Task: estimate the DD-RSH-CAM result for a Mg(Y) center in Y2(CN2)3 in C2/m, monoclinic (remark: further charges may be stable).
Answer: (−/0) level relative to the valence band maximum 1.31 eV and (−/0) level's depth below the conduction band minimum 3.23 eV

Task: estimate the r2SCAN with HSE06 band edges result for Mg on Al's site in La3MgAlS7 in P63 (remark: further charges may be stable).
Answer: (−/+) level relative to the valence band maximum 0.51 eV and (−/+) level's depth below the conduction band minimum 2.86 eV

Q: What does PBE0 give for F on O's site next to Si on Hf's site in HfZrO4 in Pc (an ordered alloy) (remark: some electrons of F_O–Si_Hf(-3) may be the host's own; some electrons of F_O–Si_Hf(-5) may be the host's own; F_O–Si_Hf(-5) may not be converged)?
A: The (5−/3−) level relative to the valence band maximum is 5.90 eV.

Q: What does DD-RSH-CAM give for an O(i) center in Pr2(HPO3)3·H2O in P2_1/c, monoclinic (remark: 4f levels left out)?
A: The (+/2+) level relative to the valence band maximum is 1.31 eV, the (+/2+) level's depth below the conduction band minimum is 8.51 eV, the (0/+) level relative to the valence band maximum is 2.71 eV, the (0/+) level's depth below the conduction band minimum is 7.11 eV, the (−/0) level relative to the valence band maximum is 4.52 eV and the (−/0) level's depth below the conduction band minimum is 5.30 eV.